compound; symmetry; system; method; remark; result
GaAl3N4; P-43m; N self-interstitial, growth conditions most conducive to defect formation; r²SCAN with HSE06 band edges; further charges may be stable; energy of defect formation with the Fermi level at the gap centre 5.88 eV
AgCoO2; P6_3/mmc; Co self-interstitial; r²SCAN with HSE06 band edges; -; "(+/0) level relative to the valence band maximum 1.30 eV; (+/0) level's depth below the conduction band minimum 1.46 eV"